DFT results

BiSrCs (space group P4/nmm, No. 129), substitutional K impurity at the Sr site, 1 in every 8 substituted
functional: PBEsol
remark: doubtful
net spin magnetic moment per cell: 0.995 μ_B

ordered Zr0.25Ti0.75O2 (space group Cm, No. 8)
functional: PBEsol
cell volume per atom: 13 A^3/atom

Al2PtCa(11-20) surface (space group R3m, No. 160), slab thickness = 4.3 Å
functional: LDA
WF: 3.0 eV

ordered Hf1.5Zr0.5Pd(110) surface (space group P4mm, No. 99), slab thickness = 9.3 Å
functional: optB88-vdW
remark: doubtful: it includes the strain energy of another functional's geometry
specific surface energy: 2.1 J m-2

CuLaO3(010) surface (space group Pbcm, No. 57), slab thickness = 19.0 Å
functional: PBEsol
specific surface energy: 1.0 J m-2

A15 IrNb3, substitutional Cu impurity at the Ir site, 1 in every 8 substituted
functional: vdW-DF3-opt1
DOS near EF (about ±0.4 eV): 0.843 states/eV per atom

ordered Zn0.125Hg0.875Se0.5Te0.5 (space group P3m1, No. 156)
functional: Stillinger-Weber (force field)
bulk modulus B0: 48 GPa

MgNi4O8 (space group R-3m)
functional: SCAN
remark: not the ground state
largest local magnetic moment (spin contribution): 1.677 μ_B

ordered Hg0.125Zn0.875S0.875Te0.125 (space group Pm, No. 6), substitutional Ag impurity at the Zn site (site 7 of 7), 1 in every 14 substituted
functional: LDA
remark: doubtful
net spin magnetic moment per cell: 0.076 μ_B
largest local magnetic moment (spin contribution): 0.019 μ_B

Mg4Au3In (space group R-3m)
functional: SG4
DOS near EF (about ±0.2 eV): 0.281 states/eV per atom

Ta3C2N (space group Ama2, No. 40)
functional: r²SCAN
cell volume per atom: 12 A^3/atom

ordered Ga0.5Al0.5As(100) surface (space group Imm2, No. 44), slab thickness = 5.6 Å
functional: r²SCAN
mean NN distance: 2.410 Å
slab thickness d between the centres of the outermost atoms: 6.506 Å
shortest nearest-neighbor distance: 2.354 Å

FeMoCr2Ta2 (space group C2/m, No. 12)
functional: r²SCAN
remark: doubtful
cell volume per atom: 14 A^3/atom

SrNiCuGa (space group R3m), Ba substituting for Sr, 1 in 8
functional: MS-B86bl
DOS near EF (about ±0.4 eV): 0.530 states/eV per atom

AuCaSr2(010) surface (space group Pnma, No. 62), slab thickness = 10.3 Å
functional: r²SCAN+D3(BJ)
specific surface energy: 0.5 J m-2

Cs2SeTe2 (space group Cmc21, No. 36)
functional: r²SCAN
cell volume per atom: 46 A^3/atom

TiSi3C4 (space group Amm2, No. 38), substitutional Hf impurity at the Ti site, 1 in every 6 substituted
functional: HSE06
remark: doubtful: the cell isn't fully relaxed
calculated largest gap near EF: 2.296 eV
calculated E_gap (HOMO-LUMO): 2.296 eV

FeCo4NiPd2 (space group Cm)
functional: PET-OMat-S (machine-learned potential)
G_VRH: 79.71 GPa
modulus of elasticity (Hill average): 206.1 GPa
highest Gamma-point phonon wavenumber of the calculated cell: 310.3 1/cm
mixing energy relative to FeCo4Pd3 and FeCo4Ni3 in the Pm structure: 12.67 meV per atom
Poisson's ratio (Hill): 0.293
longitudinal wave velocity of the polycrystalline aggregate: 5.343 km/s

CdAg2SiSeTe3 (space group P1, No. 1)
functional: HSE06
ρ: 5.621 g cm⁻³
mean NN distance: 2.538 Å
lattice parameter along the a axis: 7.597 Å
lattice constant b: 7.606 Å
unit-cell parameter c: 8.818 Å
average nearest-neighbor distance for selenium atoms: 2.298 Å

CuAg4(10-11) surface (space group R-3m, No. 166), slab thickness = 9.8 Å
functional: r²SCAN
specific surface energy: 1.0 J m-2

ordered Cd0.6Hg0.4Se0.4Te0.6 (space group Cm, No. 8)
functional: r²SCAN
enthalpy of formation: -0.4 eV atom⁻¹

Mn2SrF6(10-11) surface (space group P-31m, No. 162), slab thickness = 10.5 Å
functional: r²SCAN+rVV10
electron affinity (EA): 2.4 eV

cadmium selenide (space group Fm-3m, No. 225), substitutional Lu impurity at the Cd site, 1 in every 16 substituted
functional: PBEsol
substitution energy E_sub: -3.5 eV

Ga4Pd3IrCa2 (space group P-4m2, No. 115), neutral Ir self-interstitial, cell size N_atoms = 30
functional: HSE06
DOS near EF (about ±0.4 eV): 0.317 states/eV per atom